[transition-state theory on HSE06-D3(BJ)//r²SCAN+rVV10] amorphous SiO2 with 4.1 OH per nm², reaction O-[C5H13O2Si]* + MoOCl4 → O-MoCl4(O[C5H13O2Si])* at a full inhibitor layer of trimethoxy(propyl)silane (bound by Si(nPr)(OMe)3 + H* → SiC5H13O2* + CH4O; 2.8 per nm²), less one molecule per cell,, 1.45 nm² cell, gas at 10 Pa (remark: not checked against measurements; an unconfirmed saddle; one patch of a glass that a learned potential made; the product can fall back, so it assumes a further step that takes 1 s; the slab has a lower form; with estimated vibrations): log10 of the net rate per site in s⁻¹, ignoring competing reactions (250 °C) = -17.7, log10 of the net rate per site in s⁻¹, ignoring competing reactions (400 °C) = -14.7, log10 of the net rate per site in s⁻¹, ignoring competing reactions (550 °C) = -14.6